Simulation summary

Within PBEsol+DMFT at 600 K with a fixed double counting, paramagnetic, CaMnGe in P4/nmm, No. 129 is found to have a DMFT bandgap Eg in the PM phase of 0.0 eV, a largest equal-time local moment ⟨m_z²⟩^(1/2) from dynamical mean-field theory (DMFT) of 3.67 μ_B and a largest long-lived local moment of the paramagnet along a single axis from dynamical mean-field theory of 3.52 μ_B.